Zn<sub>6</sub>S<sub>5</sub>Te [C2]; LDA; calculated band gap: 1.4 eV
RuRhCoAl(11-20) slab [P3m1], 5.4 Å film; PBEsol; calculated band gap: 0.0 eV
ScVFe2 [P4/mmm], (110) surface, 10.3 Å film; WC; calculated band gap: 0.0 eV
CsRbY<sub>2</sub>Se<sub>4</sub>(11-20) slab [P-6m2], 8.4 Å film; PBEsol; calculated band gap: 2.1 eV
Rb<sub>3</sub>NiO<sub>2</sub>(100) slab [P4<sub>2</sub>/mnm], 6.2 Å film; r2SCAN; calculated band gap: 0.0 eV
CdZn<sub>4</sub>Se<sub>4</sub>Te [R3m]; HSE06; calculated band gap: 0.7 eV
Nb5Pd4As4, (110) film, about 7 Å thick, with Au for the outermost Pd; HSE06; calculated band gap: 0.0 eV
AuAsTe [Pca21], sheet, 2 layers; HISS; calculated band gap: 1.0 eV
NaO2Cl [C2/c], (100) surface, 11.6 Å film; HISS; calculated band gap: 5.6 eV
Sc<sub>2</sub>TiZn<sub>6</sub> [P6/mmm]; PBEsol+DMFT; calculated band gap: 0.0 eV
Rb<sub>2</sub>AgVSe<sub>4</sub>(100) slab [Fddd], 4.4 Å film; HISS; calculated band gap: 1.6 eV
BaSr<sub>2</sub>Sc<sub>2</sub>O<sub>6</sub>(101) slab [I4/mmm], 12.0 Å film; HSE06; calculated band gap: 4.0 eV
NiSnBi(11-20) slab [R-3m], 4.2 Å film; HSE06 (remark: doubtful); calculated band gap: 0.2 eV
MgCu<sub>2</sub>SiSe<sub>4</sub>(100) slab [I-42m], 14.2 Å film; HSE06; calculated band gap: 1.8 eV
triclinic ordered ReS0.5Se0.5Te [P-1], freestanding sheet, 2 monolayers; optB88-vdW; calculated band gap: 1.0 eV
La2YRhPd2Sn3, (010) film, about 13 Å thick ({10-10} on the underlying hexagonal axes), with Lu for the outermost La; HISS; calculated band gap: 0.0 eV